Calculated properties

According to r2SCAN+rVV10, H2S on p(2×2)-O/Ru(0001), 0.25 ML O in hcp hollows (adsorbed without dissociation, 0.99/nm²) has a d_min(S_ads-Ru_surf) of 2.39 Å and a largest change in S–H bond distance upon adsorption of 0.014 Å. According to r2SCAN+rVV10, SO2 adsorbed on the clean RuAl(110) surface (adsorbed without dissociation, 1.00/nm²) has a d_min(S_ads-Ru_surf) of 2.24 Å, a d_min(O_ads-Al_surf) of 1.88 Å and a largest change in S–O bond distance upon adsorption of 0.137 Å. At the r2SCAN+rVV10 level, thiophene adsorbed on bare RuO2(110) (adsorbed without dissociation, 0.85/nm²) (remark: the slab's magnetism is unchecked; the slab's magnetism is probably much exaggerated) shows a d_min(S_ads-Ru_surf) of 2.46 Å, a d_min(C_ads-Ru_surf) of 2.28 Å, a d_min(C_ads-O_surf) of 1.37 Å, a largest-magnitude change in C-C bond length on adsorption (signed) of 0.242 Å, a largest change in S–C bond distance upon adsorption of 0.229 Å and a largest change in C–H bond distance upon adsorption of 0.017 Å.